DFT results

r2SCAN gives Ti8Zn [I4/mmm] a Fermi-level DOS projected onto Ti 3d orbitals (per eV per Ti atom) of 0.73 and a Fermi-level DOS projected onto Zn 3d orbitals (per eV per Zn atom) of 0.010.

r2SCAN gives intermetallic Y2NiCu4Ga3 [P-4m2, #115] a Fermi-level DOS projected onto Y 4d orbitals (per eV per Y atom) of 0.90, a Fermi-level DOS projected onto Ni 3d orbitals (per eV per Ni atom) of 0.80, a Fermi-level DOS projected onto Cu 3d orbitals (per eV per Cu atom) of 0.14, a Fermi-level DOS projected onto Ga 4s orbitals (per eV per Ga atom) of 0.049 and a Fermi-level DOS projected onto Ga 4p orbitals (per eV per Ga atom) of 0.66.

r2SCAN predicts that LaRhPdGa2 [I-4m2] has a Fermi-level DOS projected onto La 5d orbitals (per eV per La atom) of 1.01, a Fermi-level DOS projected onto La 4f orbitals (per eV per La atom) of 0.094, a Fermi-level DOS projected onto Rh 4d orbitals (per eV per Rh atom) of 0.42, a Fermi-level DOS projected onto Pd 4d orbitals (per eV per Pd atom) of 0.18, a Fermi-level DOS projected onto Ga 4s orbitals (per eV per Ga atom) of 0.041 and a Fermi-level DOS projected onto Ga 4p orbitals (per eV per Ga atom) of 0.49.

r2SCAN+rVV10 gives Tl3Ce3InS8 (thallium cerium indium sulfide) [R-3m, #166] a Fermi-level DOS projected onto Tl 6s orbitals (per eV per Tl atom) of 0.003, a Fermi-level DOS projected onto Tl 6p orbitals (per eV per Tl atom) of 0.006, a Fermi-level DOS projected onto Ce 5d orbitals (per eV per Ce atom) of 0.011, a Fermi-level DOS projected onto Ce 4f orbitals (per eV per Ce atom) of 4.87, a Fermi-level DOS projected onto In 5s orbitals (per eV per In atom) of 0.002 and a Fermi-level DOS projected onto In 5p orbitals (per eV per In atom) of 0.001.

r2SCAN gives Y3AuN [Pm-3m] a Fermi-level DOS projected onto Y 4d orbitals (per eV per Y atom) of 1.14, a Fermi-level DOS projected onto Au 5d orbitals (per eV per Au atom) of 0.11 and a Fermi-level DOS projected onto N 2p orbitals (per eV per N atom) of 0.029.

r2SCAN predicts that Mn6Sn2CN [P4/mmm] has a Fermi-level DOS projected onto Mn 3d orbitals (per eV per Mn atom) of 0.37, a Fermi-level DOS projected onto Sn 5s orbitals (per eV per Sn atom) of 0.022, a Fermi-level DOS projected onto Sn 5p orbitals (per eV per Sn atom) of 0.28, a Fermi-level DOS projected onto C 2p orbitals (per eV per C atom) of 0.12 and a Fermi-level DOS projected onto N 2p orbitals (per eV per N atom) of 0.096.

r2SCAN gives intermetallic Ba5Rh2Au2 [Cmce, #64] a Fermi-level DOS projected onto Ba 5d orbitals (per eV per Ba atom) of 0.66, a Fermi-level DOS projected onto Rh 4d orbitals (per eV per Rh atom) of 0.53 and a Fermi-level DOS projected onto Au 5d orbitals (per eV per Au atom) of 0.027.

r2SCAN predicts that Sc4Mo2Ge3C3 [C2/c] has a Fermi-level DOS projected onto Sc 3d orbitals (per eV per Sc atom) of 0.25, a Fermi-level DOS projected onto Mo 4d orbitals (per eV per Mo atom) of 0.53, a Fermi-level DOS projected onto Ge 4s orbitals (per eV per Ge atom) of 0.016, a Fermi-level DOS projected onto Ge 4p orbitals (per eV per Ge atom) of 0.17 and a Fermi-level DOS projected onto C 2p orbitals (per eV per C atom) of 0.063.

r2SCAN predicts that intermetallic Sc6CuAl5 [Cmmm, #65] has a Fermi-level DOS projected onto Sc 3d orbitals (per eV per Sc atom) of 0.73, a Fermi-level DOS projected onto Cu 3d orbitals (per eV per Cu atom) of 0.24 and a Fermi-level DOS projected onto Al 3p orbitals (per eV per Al atom) of 0.18.

r2SCAN+rVV10 predicts that GdZrSb (gadolinium zirconium antimonide) [I4/mmm, #139] has a Fermi-level DOS projected onto Gd 5d orbitals (per eV per Gd atom) of 0.64, a Fermi-level DOS projected onto Gd 4f orbitals (per eV per Gd atom) of 0.023, a Fermi-level DOS projected onto Zr 4d orbitals (per eV per Zr atom) of 0.95, a Fermi-level DOS projected onto Sb 5s orbitals (per eV per Sb atom) of 0.009 and a Fermi-level DOS projected onto Sb 5p orbitals (per eV per Sb atom) of 0.059.

r2SCAN predicts that intermetallic SrAu2Al [Pnma, #62] has a Fermi-level DOS projected onto Sr 4d orbitals (per eV per Sr atom) of 0.39, a Fermi-level DOS projected onto Au 5d orbitals (per eV per Au atom) of 0.066 and a Fermi-level DOS projected onto Al 3p orbitals (per eV per Al atom) of 0.56.

r2SCAN predicts that Mg5Au2In2 [Cmce] has a Fermi-level DOS projected onto Au 5d orbitals (per eV per Au atom) of 0.038, a Fermi-level DOS projected onto In 5s orbitals (per eV per In atom) of 0.092 and a Fermi-level DOS projected onto In 5p orbitals (per eV per In atom) of 0.65.